Calculated properties

DFT (PBEsol) run on Hg2AsI (R3m) (remark: doubtful: it includes the strain energy of another functional's geometry) finished: E_form = -0.14 eV per atom